First-principles data

We ran optB88-vdW on SnHf2Se6 [No. 12] and found that its formation energy is -1.03 eV per atom. We ran PET-OMAD-S (machine-learned potential) on ZrTaCSn [No. 164] and found that its formation energy is -0.68 eV per atom. We ran LDA on ordered Li3Ta0.5Nb0.5O4 [No. 2] (remark: doubtful: it includes the strain energy of another functional's geometry) and found that its formation energy is -2.70 eV per atom. When WMoCu2O7 [No. 2] is calculated with r2SCAN+rVV10 (remark: doubtful: it includes the strain energy of another functional's geometry), the formation energy is -1.72 eV per atom. We ran BEEF-vdW on Al5Co4Ir [No. 123] (remark: doubtful: it includes the strain energy of another functional's geometry) and found that its formation energy is -0.66 eV per atom. We ran PBEsol on BiSnCuCo [No. 156] and found that its formation energy is 0.04 eV per atom. When ordered RbAgCd0.5Hg0.5Se2 [No. 21] is calculated with LDA (remark: doubtful: it includes the strain energy of another functional's geometry), the formation energy is -0.54 eV per atom. When Ba3GeO [No. 140] is calculated with PBEsol, the formation energy is -1.37 eV per atom. When PtCaGe [No. 44] is calculated with r2SCAN+rVV10 (remark: doubtful: it includes the strain energy of another functional's geometry), the formation energy is -0.97 eV per atom. We ran PBEsol on Cu3SbTe2Se2 [No. 5] and found that its formation energy is -0.08 eV per atom. When TlBaAs [No. 156] is calculated with PET-OMat-S (machine-learned potential), the formation energy is -0.69 eV per atom. We ran r2SCAN on Pb2SnTeSe2 [Cm] and found that its formation energy is -0.52 eV per atom. When InYSe3 [No. 156] is calculated with LDA (remark: doubtful: it includes the strain energy of another functional's geometry), the formation energy is -1.17 eV per atom. We ran PBEsol on ordered Rb0.75K0.25Cl2 [No. 1] and found that its formation energy is -1.39 eV per atom. When ordered Ba0.5Sr0.5Cd2 [No. 216] is calculated with HSE06 (remark: doubtful: it includes the strain energy of another functional's geometry), the formation energy is -0.29 eV per atom. When Mg3WRh4 [I4/mmm] is calculated with PBEsol, the formation energy is -0.40 eV per atom. We ran SevenNet-0 (machine-learned potential) on Cd3SbBr3 [No. 221] and found that its formation energy is -0.62 eV per atom. We ran MS2 on ordered In0.75Ga0.25As0.5Sb0.5 [No. 38] and found that its formation energy is -0.13 eV per atom. We ran SevenNet-l3i5+D3(BJ) (machine-learned potential) on BeMgSe2 [No. 122] and found that its formation energy is -0.98 eV per atom. When KReF6 [Fm-3m] is calculated with PBEsol, the formation energy is -2.39 eV per atom. When Sc2GaAlO6 [R-3] is calculated with MS0, the formation energy is -3.11 eV per atom. When RhTiSi [No. 62] is calculated with PBEsol, the formation energy is -1.03 eV per atom. When TaNb7N12 [Pm] is calculated with PET-OMAD-S (machine-learned potential), the formation energy is -1.16 eV per atom. We ran PBEsol+D3 on InCdAgSe3 [No. 8] (remark: doubtful: it includes the strain energy of another functional's geometry) and found that its formation energy is -0.40 eV per atom. When Ni12CoRh3 [No. 123] is calculated with HSE06, the formation energy is -0.10 eV per atom. We ran MS-PBEl on AgPt2Te3 [No. 164] (remark: doubtful: it includes the strain energy of another functional's geometry) and found that its formation energy is -0.30 eV per atom. When Nb2PdSe6 [No. 12] is calculated with rev-vdW-DF2 (remark: doubtful: it includes the strain energy of another functional's geometry), the formation energy is -0.68 eV per atom. When a free-standing 2D crystal of CaPS3 [No. 148] (1 ML) is calculated with r2SCAN+D3(BJ), the formation energy is -1.22 eV per atom. We ran PET-OMAD-S+D3(BJ) (machine-learned potential) on a free-standing 2D crystal of ordered Hf0.5Zr0.5S2 [No. 15] (1 ML) and found that its formation energy is -1.55 eV per atom. We ran HSE06 on Co2HfB2 [No. 139] (remark: doubtful: it includes the strain energy of another functional's geometry) and found that its formation energy is -0.48 eV per atom. We ran r2SCAN+SOC on ZnCaGe [No. 194] (remark: doubtful: it includes the strain energy of another functional's geometry) and found that its formation energy is -0.62 eV per atom. When Mo3Ta2 [No. 123] is calculated with optB88-vdW (remark: doubtful: it includes the strain energy of another functional's geometry), the formation energy is -0.18 eV per atom.